DFT results

SrLa2Ag in P4mm was studied in DFT-PBEsol, where its formation energy equals -0.07 eV per atom.

Within PET-OMAD-S (machine-learned potential), Ir2AuSi2 in I4/mmm, tetragonal is found to have a formation energy of -0.46 eV per atom.

Mn3Rh2Se8 in C2/m was studied in DFT-HSE06 (remark: not the ground state), where its formation energy equals -0.62 eV per atom.

Cs2LiAgCl4 in P4mm, tetragonal was studied in DFT-PBEsol, where its formation energy equals -1.61 eV per atom.